Calculated properties

Within DFT-r2SCAN, Cu2BeSiSe4 (space group I-4) is found to have an enthalpy of formation of -0.51 eV per atom.
Within DFT-r2SCAN, KYMg17 (space group R3m) is found to have an enthalpy of formation of 0.02 eV per atom.